DFT results

When *RhF<sub>6</sub> → *RhF<sub>5</sub> + *F on C<sub>2</sub>H<sub>5</sub>*-precovered Rh(111), 5.0 C<sub>2</sub>H<sub>5</sub>* nm⁻² (surface cell area 1.01 nm²) is calculated with harmonic transition-state theory on rev-vdW-DF2 (remark: this method missed its lab check on clean surfaces' barriers; may be too fast, as any rise to the separated fragments isn't counted), the log10 k<sub>fwd</sub> (s⁻¹) at 200 °C is 2.5, the log10 k<sub>fwd</sub> (s⁻¹) at 300 °C is 4.5 and the log10 k<sub>fwd</sub> (s⁻¹) at 400 °C is 5.9.

We ran harmonic transition-state theory on optB88-vdW//rev-vdW-DF2 on RuF5* → RuF4* + F* on Ru(0001) precovered with 7.9 NH/nm² (surface cell area 1.02 nm²) (remark: the same calculation in rev-vdW-DF2 missed its lab check on clean surfaces' barriers; the layer rearranges into a higher form than its reference, and a lower one may exist; may be too fast, as any rise to the separated fragments isn't counted) and found that its log10 k<sub>fwd</sub> (s⁻¹) at 200 °C is 7.9, its log10 k<sub>fwd</sub> (s⁻¹) at 300 °C is 9.0, its log10 k<sub>fwd</sub> (s⁻¹) at 400 °C is 9.7 and its base-10 logarithm of the reaction probability per incident gas molecule at 300 °C, if not blocked by the layer is 0.0.